According to N12, ZrTi6Ge4 (C2/m, #12) has a near-Fermi-level density of states (DOS, window half-width ≈ 0.4 eV) of 1.020 states/eV per atom.

At the hybrid DFT (HSE06) level, In substituting for Ti in β-Ti3Au (Pm-3n) (1 in 24) shows a near-Fermi-level density of states (DOS, window half-width ≈ 0.4 eV) of 0.672 states/eV per atom.